{"formula": "gaseous RuS", "case": "name: ruthenium monosulfide", "xc": "ωB97X-D3(BJ)", "internuclear separation R(Ru–S) [Å]": 2.063}